Calculated properties

GeBi2STe3, sheet by HSE06@PBE => computed band gap 0.68 eV